DFT results

DFT-PBEsol predicts that Pd9MgZn2 (space group #164) has a volume of 14.4 Å³ per atom.

DFT (LDA) predicts that Sr2MgBN3 (space group #123) has a calculated smallest direct gap of 1.083 eV.

DFT-PBEsol predicts that TiTaC2 (space group #164) has a resistivity at 300 K of 24.4 μΩ cm.

DFT (LDA) gives sodium tellurate (space group #121) a bulk modulus of 25 GPa.

DFT-PBEsol gives Mg2CuAlSe4 (space group #121) a bulk modulus of 58 GPa.

PET-OMat-S (machine-learned potential) predicts that HfZr5Rh4Cu2 (space group I4mm) (+3% biaxial strain in the (110) plane) has a volume of 17.6 Å³ per atom.

MS0 predicts that BaGa3Si (space group I4mm) has a density of states within about 0.2 eV of the Fermi level of 0.195 states/eV per atom.

PBEsol+SOC gives Co5Ni (space group #123) (lattice fixed to that of Rh5Ni) a calculated band gap of 0.00 eV.

DFT-PBEsol predicts that Cs2RbKClF3 (space group #6) has a transverse speed of sound in a polycrystal of 1.360 km/s and an elastic Debye temperature of 149.1 K.

optB86b-vdW predicts that SrPbSeO6 (space group #149) has a formation energy of -1.43 eV per atom.

r²SCAN+D4+SOC gives φ-AgIn2 ((110) in-plane biaxial strain of -3%) a calculated band gap of 0.00 eV. As measured, unstrained AgIn2 (C16, I4/mcm) has a band gap of 0 eV (a metal, no gap).

DFT-r2SCAN gives LiZn2ScSe4 (space group I-42m) a lowest optical phonon at the zone centre (negative if imaginary) of 70.85 cm⁻¹.

HISS+SOC gives Hf2NbC2N (space group #107) a calculated band gap of 0.00 eV.

DFT-PBEsol predicts that Al7P2As3Bi2 (space group R3m) has a density of states within about 0.4 eV of the Fermi level of 0.090 states/eV per atom.

HISS+SOC predicts that platinum(II) sulfide (space group #84) ((001) in-plane biaxial strain of +1.5%) has a calculated smallest direct gap of 1.814 eV, an energy relative to the unstrained cell of 6.573 meV/atom and a mean in-plane stress, positive in tension of 4.070 GPa. Experimentally, unstrained PtS (P42/mmc) has an optical gap of 0.8 eV (300 K, direct).

SevenNet-l3i5 (machine-learned potential) gives Pd3Al (space group #127) a volume of 15.1 Å³ per atom.

PET-OMat-S (machine-learned potential) gives W5Cr (space group #123) (remark: without LO-TO splitting) a highest zone-center phonon frequency of 287 cm⁻¹.

AM05 gives Zn2SiS4 (space group Fd-3m) (remark: doubtful: it includes the strain energy of another functional's geometry) a formation energy of -0.46 eV per atom.

DFT (LDA) gives La4Pt4Bi3Sb (space group #44) (remark: doubtful: it includes the strain energy of another functional's geometry) a formation energy of -0.95 eV per atom.

DFT-PBEsol predicts that LiSrBi (space group #129) has an elastic Debye temperature of 210.4 K.

DFT-r2SCAN gives L12 TiCo3 (space group #221) ((001) in-plane biaxial strain of -0.75%) (remark: doubtful) a lowest optical phonon at the zone centre (negative if imaginary) of 185.3 cm⁻¹.

DFT (LDA) predicts that LuCN2F (space group #63) has a hole mass (harmonic mean over directions) of 0.878 m_e, a shear modulus (Hill average) of 64.54 GPa, a Young's modulus (Hill average) of 162.8 GPa, a Poisson's ratio (Hill average) of 0.261 and a longitudinal speed of sound in a polycrystal of 5.205 km/s.

PET-OMAD-S+D3(BJ) (machine-learned potential) gives Ba2Cu2Cd2S5 (space group #12) (uniaxial [001] strain of +2%) a volume of 21.4 Å³ per atom.

rVV10 gives 2H-TaSe2 (space group P63/mmc) a lowest optical phonon at the zone centre (negative if imaginary) of 15.99 cm⁻¹.

MACE-MPA-0 (machine-learned potential) predicts that Y2Ir2Cu (space group #71) (under uniaxial strain of -4.5% in the [010] direction, other dimensions fixed) (remark: without LO-TO splitting) has a highest zone-center phonon frequency of 221 cm⁻¹.

LDA (VWN) gives CaCu (space group #221) a density of states within about 0.2 eV of the Fermi level of 0.764 states/eV per atom, a mean Fermi velocity of 5.926 10⁵ m/s, a Drude plasma energy (mean over directions) of 6.301 eV and a resistivity times mean free path, ρλ (mean over directions) of 8.811 10⁻¹⁶ Ω m².

DFT-HSE06 predicts that KMgCuSe2 (space group #13) (at 2 GPa) has a calculated smallest direct gap of 3.162 eV.

DFT-r2SCAN predicts that cuprous chromite (space group #63) (uniaxial [100] strain of -1.5%) has a net magnetic moment of 0.00 μB per atom.

Stillinger-Weber (force field) gives Zn2Hg4Se5Te (space group #156) ((10-10) in-plane biaxial strain of +1%) a lowest optical phonon at the zone centre (negative if imaginary) of 22.07 cm⁻¹.

PET-OMat-S (machine-learned potential) gives WCo8 (space group I4/mmm) a bulk modulus of 182 GPa.

DFT-PBEsol predicts that CsScTe2 (space group #194) has a volume of 34.5 Å³ per atom.

PET-OMat-S (machine-learned potential) gives Be4ZnSe5 (space group #160) a lowest optical phonon at the zone centre (negative if imaginary) of 50.10 cm⁻¹, a mean lattice thermal conductivity at 300 K of 26.60 W/(m K), a lattice thermal conductivity across the c axis at 300 K of 33.40 W/(m K), a lattice thermal conductivity along the c axis at 300 K of 13.00 W/(m K) and a mean lattice thermal conductivity at 300 K with a single isotope of each element of 33.26 W/(m K).